Calculated properties

cubic CrRb3S4 in I-43m, on the lattice of Rb3CrSe4 by r²SCAN -> net moment 0.1 μB/atom
orthorhombic SnInAl2Cu2Sc2 in Cmmm, +2.25% biaxial strain in the (100) plane, other dimensions held by HSE -> calculated band gap 0.0 eV
Co5Cu3 in R-3m, +2.25% biaxial strain in the (0001) plane by PBEsol+DMFT -> largest lasting moment of a d shell in the paramagnet 1.141 μB, largest instantaneous moment of a d shell 1.683 μB, mass enhancement of the quasiparticles 2.780
orthorhombic SnSc8Si3N2 in Amm2 by HSE -> calculated band gap 0.0 eV